When tetragonal CeRuGe (P4/nmm) is calculated with DFT-r2SCAN, the magnetic moment is 0.4 μB/atom. We ran r2SCAN+rVV10 on triclinic TaNbO2N2 (P-1) and found that its magnetic moment is 0.0 μB/atom. When GaAs at strain ε = +0.3% (Ge content 1×10¹³ cm⁻³) is calculated with effective-mass theory with HSE06 parameters and dopant level (remark: the next with an even envelope), the energy gap to the next level is 13.0 meV. We ran DFT-r2SCAN on monoclinic Ba2Ca2Hf2O7(O2) (P21) and found that its magnetic moment is 0.0 μB/atom. When tetragonal Ca2ErCuH2 (P4mm) is calculated with DFT-r2SCAN, the average volume per atom is 20 Å³ per atom. We ran DFT-r2SCAN on ThCr2Si2-type LaNi2As2 and found that its mass density is 7.78 g/cm3, its energy of cohesion is 4.69 eV per atom and its density of states at the Fermi level is 0.50 per eV per atom. When NaIrS2 (R-3m) is calculated with DFT-HSE06, the computed Eg is 2.2 eV. When Ba4Zn2SiSb3 (Cm) is calculated with DFT-PBEsol, the mass density is 5.34 g/cm3 and the density of states at the Fermi level is 0.46 per eV per atom. When cubic HgBe15S16 (I-43m) is calculated with DFT-r2SCAN, the computed Eg is 3.5 eV. We ran r2SCAN+rVV10 on tetragonal Zr2HgH2(101) surface (I4/mmm) and found that its surface energy γ is 1.9 J/m^2. We ran DFT-r2SCAN on orthorhombic NaB2AsO6 (Fdd2) and found that its E_f is -2.0 eV per atom. When GaSb with Zn impurities at 10^18 cm⁻³, grown at 700 °C under conditions corresponding to 1 on a scale from anion-poor (0) to anion-rich (1) is calculated with r2SCAN, the log10 p (cm^-3) is 18.08, the EA − EV is 0.0106 eV, the log10 of the solubility limit in cm⁻³ is 20.84 and the chemical-potential supersaturation is -1.16 eV.